Calculated properties

Crystal & Case & Functional & Remark & Result \\
\hline
non-crystalline HfO$_2$ with an areal fluorine density of 6.7 atoms nm⁻² & HfCl4 adsorbed, 1.19 nm² cell, gas at 10 Pa & transition-state theory on HSE06-D3(BJ)//r²SCAN+rVV10 & not checked against measurements; includes a rearrangement of the surface; one patch of a glass that a learned potential made; the slab has a lower form & log10 of the equilibrium fractional coverage by the intact molecule, ignoring reactions (250 °C) 0.0 \\
bare Cu(111) & bis(cyclopentadienyl)dimethylhafnium adsorbed on a full inhibitor layer of aniline (bound by aniline → C6H6N* + ½ H2; 5.4 per nm²), 1.48 nm² cell, gas at 10 Pa & transition-state theory on rev-vdW-DF2//r²SCAN+rVV10 & not checked against measurements; with estimated vibrations & log10 of the equilibrium fractional coverage by the intact molecule, ignoring reactions (250 °C) -10.5 \\
pristine W(110) & dicarbonyl(methylcyclopentadienyl)(nitrosyl)molybdenum adsorbed on a full inhibitor layer of butanethiol (bound by BuSH → C4H9S* + ½ H2; 6.1 per nm²), 1.48 nm² cell, gas at 10 Pa & transition-state theory on rev-vdW-DF2//r²SCAN+rVV10 & not checked against measurements; with estimated vibrations & log10 of the equilibrium fractional coverage by the intact molecule, ignoring reactions (250 °C) -11.2 \\
TiN (100), bare & RuO4 adsorbed on a full inhibitor layer of 1-hexyne (bound by BuCCH → C6H9* + ½ H2; 5.6 per nm²), less one molecule per cell,, 1.78 nm² cell, gas at 10 Pa & transition-state theory on optB88-vdW//r²SCAN+rVV10 & not checked against measurements; its electronic state is in doubt; the adsorbed precursor is ionized, so this holds only at about one per cell; with estimated vibrations & log10 of the equilibrium fractional coverage by the intact molecule, ignoring reactions (250 °C) -2.2 \\
amorphous MoO3 with 4.1 OH per nm² (a model of molybdenum's native oxide) & bis(ethylcyclopentadienyl)ruthenium adsorbed on a full inhibitor layer of butylphosphonic acid (bound by BuPO3H2 + OH* → PC4H10O3* + H2O; 3.4 per nm²), less one molecule per cell,, 1.46 nm² cell, gas at 10 Pa & transition-state theory on HSE06-D3(BJ)//r²SCAN+rVV10 & not checked against measurements; its electronic state is in doubt; may be too low, as electrons probably enter the slab's coarsely sampled conduction band; one patch of a glass that a learned potential made; the reference layer relaxed to a lower form; with estimated vibrations & log10 of the equilibrium fractional coverage by the intact molecule, ignoring reactions (250 °C) -6.2 \\
disordered RuO2 layer on Ru(0001), with 3.8 OH per nm² (a model of ruthenium's native oxide), carrying the product of O-H* + MoF6 → O-MoF5* + HF & H2 adsorbed, 1.57 nm² cell, gas at 10 Pa & transition-state theory on optB88-vdW//r²SCAN+rVV10 & not checked against measurements; its electronic state is in doubt; one patch of a glass that a learned potential made; the precursor's own reaction is doubtful & log10 of the equilibrium fractional coverage by the intact molecule, ignoring reactions (250 °C) -8.0 \\
pristine Rh(111) & MoO2Cl2 adsorbed on a full inhibitor layer of butanethiol (bound by BuSH → C4H9S* + ½ H2; 7.0 per nm²), less one molecule per cell,, 0.99 nm² cell, gas at 10 Pa & transition-state theory on r²SCAN+rVV10 & not checked against measurements; r2SCAN+rVV10's magnetism here may be an artefact; the reference layer relaxed to a lower form; with estimated vibrations & log10 of the equilibrium fractional coverage by the intact molecule, ignoring reactions (400 °C) -8.2 \\
non-crystalline Al$_2$O$_3$ with an areal fluorine density of 7.2 atoms nm⁻² & bis(ethylcyclopentadienyl)ruthenium adsorbed, 1.11 nm² cell, gas at 10 Pa & transition-state theory on r²SCAN+rVV10 & not checked against measurements; one patch of a glass that a learned potential made; the slab has a lower form & log10 of the equilibrium fractional coverage by the intact molecule, ignoring reactions (250 °C) -2.4 \\
a-SiO$_2$ (4.1 OH/nm²) & bis(ethylcyclopentadienyl)ruthenium adsorbed on a full inhibitor layer of (tert-butyl)(dimethylamino)dimethylsilane (bound by SiMe2(tBu)(NMe2) + H* → SiC6H15* + C2H7N; 2.1 per nm²), less one molecule per cell,, 1.45 nm² cell, gas at 10 Pa & transition-state theory on HSE06-D3(BJ)//r²SCAN+rVV10 & not checked against measurements; one patch of a glass that a learned potential made; the slab has a lower form; with estimated vibrations & log10 of the equilibrium fractional coverage by the intact molecule, ignoring reactions (250 °C) -5.7 \\
β-Si$_3$N$_4$(0001) (surface groups per nm²: 6.0 Si-H, 6.0 NH) & tricarbonyl(2,3-dimethylbutadiene)ruthenium adsorbed, 1.50 nm² cell, gas at 10 Pa & transition-state theory on optB88-vdW//r²SCAN+rVV10 & not checked against measurements & log10 of the equilibrium fractional coverage by the intact molecule, ignoring reactions (250 °C) -7.6 \\
pristine Ru(0001) & tris(acetylacetonato)ruthenium adsorbed on a full inhibitor layer of bis(dimethylamino)dimethylsilane (bound by SiMe2(NMe2)2 → SiC6H17N2* + ½ H2; 1.9 per nm²), 1.57 nm² cell, gas at 10 Pa & transition-state theory on r²SCAN+rVV10 & not checked against measurements; with estimated vibrations & log10 of the equilibrium fractional coverage by the intact molecule, ignoring reactions (250 °C) -6.1 \\
Mo(110) surface covered by half a monolayer of oxygen on triply coordinated sites in a (2×1) pattern & tricarbonyl(trimethylenemethane)ruthenium adsorbed on a full inhibitor layer of (dimethylamino)trimethylsilane (bound by SiMe3(NMe2) → SiC3H9* + C2H6N*; 1.1 per nm²), 1.82 nm² cell, gas at 10 Pa & transition-state theory on optB88-vdW//r²SCAN+rVV10 & not checked against measurements; with estimated vibrations & log10 of the equilibrium fractional coverage by the intact molecule, ignoring reactions (250 °C) -6.8 \\
Si(110) at 1 ML H coverage (one H on every top-layer Si) & bis(cyclopentadienyl)ruthenium adsorbed, 1.25 nm² cell, gas at 10 Pa & transition-state theory on ωB97M-V//r²SCAN+rVV10 & not checked against measurements & log10 of the equilibrium fractional coverage by the intact molecule, ignoring reactions (250 °C) -8.0 \\